| crystal | space group | case | theory | remark | result |
|---|---|---|---|---|---|
| MgZn2Te3 | Cm, no. 8 | +3% uniaxial strain along [100] | DFT-r2SCAN | - | strain-induced change in total energy 4.500 meV/atom; longitudinal stress in uniaxial tension (+) or compression (−) 1.590 GPa |
| In3ScO6 | R3, no. 146 | -2% biaxial strain in the (0001) plane | DFT-PBE | doubtful | strain-induced change in total energy 10.25 meV/atom |
| InGa4AsSb4 | R3m | +2% biaxial strain in the (0001) plane | PET-OMat-S (machine-learned potential) | - | strain-induced change in total energy 6.884 meV/atom; mean in-plane normal stress in the tension-positive convention 1.757 GPa |
| Cr2Te3 | R-3, no. 148 | +1% biaxial strain in the (11-20) plane, other dimensions held | MACE-MPA-0 (machine-learned potential) | - | strain-induced change in total energy 1.499 meV/atom; mean in-plane normal stress in the tension-positive convention 0.913 GPa |
| CrVO4 | P-421m | +2.4% biaxial strain in the (100) plane, other dimensions held | PET-OMat-S (machine-learned potential) | - | strain-induced change in total energy 16.26 meV/atom; mean in-plane normal stress in the tension-positive convention 10.05 GPa |
| HfSnO4 | Cmmm, no. 65 | +1% biaxial strain in the (001) plane | PET-OMat-S (machine-learned potential) | - | strain-induced change in total energy 2.403 meV/atom; mean in-plane normal stress in the tension-positive convention 2.991 GPa |
| ordered Sn0.5Ge0.25Si0.25O2 | I-4, no. 82 | +0.8% biaxial strain in the (110) plane | DFT-PBEsol | - | strain-induced change in total energy 0.815 meV/atom; mean in-plane normal stress in the tension-positive convention 1.890 GPa |
| ordered InP0.6As0.4 | Cm, no. 8 | -0.5% uniaxial strain along [001] | GFN1-xTB (tight binding) | - | strain-induced change in total energy 0.147 meV/atom; longitudinal stress in uniaxial tension (+) or compression (−) -0.348 GPa |
| Mn3GaN | Pm-3m, no. 221 | +3.6% shear strain between [110] and [001] | MACE-MPA-0 (machine-learned potential) | - | strain-induced change in total energy 3.577 meV/atom; τ 2.882 GPa |
| LiNbO2S | Cc, no. 9 | +2.25% biaxial strain in the (001) plane, other dimensions held | SevenNet-0 (machine-learned potential) | - | strain-induced change in total energy 6.213 meV/atom; mean in-plane normal stress in the tension-positive convention 2.975 GPa |
| ThCu2Sn2 | P4/nmm, no. 129 | +2% biaxial strain in the (001) plane | DFT-PBEsol | - | strain-induced change in total energy 4.790 meV/atom; mean in-plane normal stress in the tension-positive convention 1.806 GPa |
| InGa3TeSe3 | P3m1 | +3% uniaxial strain along [11-20], other dimensions held | PBE+D3(BJ) | - | strain-induced change in total energy 5.196 meV/atom; longitudinal stress in uniaxial tension (+) or compression (−) 2.042 GPa |
| TiNbAlC | P-3m1, no. 164 | +2.4% uniaxial strain along [1-100] | PET-OMat-S (machine-learned potential) | - | strain-induced change in total energy 6.365 meV/atom; longitudinal stress in uniaxial tension (+) or compression (−) 5.803 GPa |
| ordered Hf0.5Ti0.5Si | Pmn21, no. 31 | -2.25% biaxial strain in the (001) plane | PET-OMAD-S (machine-learned potential) | - | strain-induced change in total energy 16.04 meV/atom; mean in-plane normal stress in the tension-positive convention -7.589 GPa |
| α-SnO | P4/nmm | +1.5% biaxial strain in the (001) plane | PBE+D3(BJ) | - | strain-induced change in total energy 3.609 meV/atom; mean in-plane normal stress in the tension-positive convention 2.366 GPa |
| W4MoCAs4 | P3m1, no. 156 | -2.25% biaxial strain in the (11-20) plane | PET-MAD-S 1.6 (machine-learned potential) | - | strain-induced change in total energy 18.84 meV/atom; mean in-plane normal stress in the tension-positive convention -8.969 GPa |
| Ag4CuAl5 | P-6m2, no. 187 | -2.25% uniaxial strain along [0001], other dimensions held | EAM (force field) | doubtful: it relaxed to a cell whose proportions differ from the given one's by over 8% | strain-induced change in total energy 4.221 meV/atom; longitudinal stress in uniaxial tension (+) or compression (−) -3.791 GPa |
| Hg2SSe | P3m1 | -1.2% biaxial strain in the (0001) plane | Stillinger-Weber (force field) | - | strain-induced change in total energy 2.315 meV/atom; mean in-plane normal stress in the tension-positive convention -1.193 GPa |
| Cu2ZnSnSSe3 | Cm | +2% biaxial strain in the (001) plane | DFT-PBEsol | - | strain-induced change in total energy 3.670 meV/atom; mean in-plane normal stress in the tension-positive convention 1.375 GPa |
| ordered CdSe0.5Te0.5 | P3m1, no. 156 | -3% biaxial strain in the (0001) plane | DFT-PBE | - | strain-induced change in total energy 14.02 meV/atom; mean in-plane normal stress in the tension-positive convention -2.280 GPa |
| GeSi2O6 | C222 | +3% uniaxial strain along [010] | rigid-ion Morse (force field) | - | strain-induced change in total energy 4.477 meV/atom; longitudinal stress in uniaxial tension (+) or compression (−) 3.296 GPa |
| HfZrWMo3 | R3m | -3% biaxial strain in the (0001) plane | PET-OMat-S (machine-learned potential) | - | strain-induced change in total energy 32.45 meV/atom; mean in-plane normal stress in the tension-positive convention -9.765 GPa |
| ScTaV2Re2 | Imm2, no. 44 | +1.12% shear strain between [001] and [010] | MACE-MPA-0 (machine-learned potential) | - | strain-induced change in total energy 0.451 meV/atom; τ 0.780 GPa |
| ordered Hf0.25Ti0.75N | C2/m, no. 12 | +2.4% biaxial strain in the (100) plane | GFN1-xTB (tight binding) | - | strain-induced change in total energy 12.93 meV/atom; mean in-plane normal stress in the tension-positive convention 7.997 GPa |
| sinoite (Si2N2O) | - | -2% biaxial strain in the (001) plane | DFT-PBE | - | strain-induced change in total energy 7.911 meV/atom; mean in-plane normal stress in the tension-positive convention -5.245 GPa |
| wurtzite AlP | P63mc, no. 186 | +3% uniaxial strain along [11-20], other dimensions held | DFT-PBE | - | strain-induced change in total energy 8.269 meV/atom; longitudinal stress in uniaxial tension (+) or compression (−) 4.206 GPa |
| In7AlAs8 | Pmm2 | +3% biaxial strain in the (001) plane | DFT-r2SCAN | - | strain-induced change in total energy 12.11 meV/atom; mean in-plane normal stress in the tension-positive convention 2.264 GPa |
| ordered GdGe0.5Si0.5 | Amm2, no. 38 | -1.6% biaxial strain in the (001) plane | PET-OMat-S (machine-learned potential) | - | strain-induced change in total energy 6.239 meV/atom; mean in-plane normal stress in the tension-positive convention -2.700 GPa |
| Hf4CN3 | R-3m, no. 166 | +3% uniaxial strain along [0001], other dimensions held | DFT-PBEsol | doubtful | strain-induced change in total energy 14.69 meV/atom |
| Ru7Co | Amm2, no. 38 | +0.5% uniaxial strain along [001] | PET-OMat-S (machine-learned potential) | - | strain-induced change in total energy 0.475 meV/atom; longitudinal stress in uniaxial tension (+) or compression (−) 2.165 GPa |
| YScInN3 | I4mm | +4.5% biaxial strain in the (110) plane | DFT-PBE | - | strain-induced change in total energy 37.94 meV/atom; mean in-plane normal stress in the tension-positive convention 8.881 GPa |
| LaLuO3 | P3m1, no. 156 | +1% biaxial strain in the (0001) plane | MACE-MPA-0 (machine-learned potential) | - | strain-induced change in total energy 1.919 meV/atom; mean in-plane normal stress in the tension-positive convention 2.080 GPa |